Calculated properties

surface step cyclo[CH(SiI3)CHCHCHCH]* → (Cp)* + SiI3* on the Si-terminated C54-TiSi2(111) surface by harmonic transition-state theory on r²SCAN+rVV10//rev-vdW-DF2 (remark: the same calculation in rev-vdW-DF2 missed its lab check on barriers; the surface itself rearranges; a lower path, on which other bonds change too, may exist) => log₁₀(k_−1/s⁻¹), reverse step, per site with θ = 1 for each reacting adsorbate, T = 300 °C -3.5
MoO2(ads) → MoO(ads) + O(ads) on Mo(110) at an O precoverage of 10.7 nm⁻², 1.12 nm² cell by harmonic transition-state theory on rev-vdW-DF2 (remark: this method missed its lab check on clean surfaces' barriers; the layer rearranges into a higher form than its reference, and a lower one may exist; an adsorbed state may be short-lived; the layer has a lower arrangement that the search missed; the barrier may be too high, as the path starts above the reactants' lowest state; the saddle has no imaginary mode on a rigid slab; the barrier may be too low, as DFT didn't follow the whole path) => log₁₀(k_−1/s⁻¹), reverse step, per site with θ = 1 for each reacting adsorbate, T = 300 °C -0.7
reaction Mo((CH3)3CNH)(NH2)* → Mo((CH3)3CNH)(NH)* + H* on Mo/N-terminated β-Mo2N(001) by harmonic transition-state theory on r²SCAN+rVV10//rev-vdW-DF2 (remark: the same calculation in rev-vdW-DF2 missed its lab check on barriers) => log₁₀(k_−1/s⁻¹), reverse step, per site with θ = 1 for each reacting adsorbate, T = 300 °C 1.3
the reaction BN* → B* + N* on Si-terminated tetragonal MoSi2(112) by harmonic transition-state theory on r²SCAN+rVV10//rev-vdW-DF2 (remark: the same calculation in rev-vdW-DF2 missed its lab check on barriers; the surface itself rearranges; an adsorbed atom has sunk below the surface) => log₁₀(k_−1/s⁻¹), reverse step, per site with θ = 1 for each reacting adsorbate, T = 300 °C -1.1
CHCO(ads) → CHC(ads) + O(ads) on Ru(0001) at an O precoverage of 11.8 nm⁻², 1.02 nm² cell by harmonic transition-state theory on optB88-vdW//rev-vdW-DF2 (remark: the same calculation in rev-vdW-DF2 missed its lab check on clean surfaces' barriers) => log₁₀(k_−1/s⁻¹), reverse step, per site with θ = 1 for each reacting adsorbate, T = 300 °C -2.4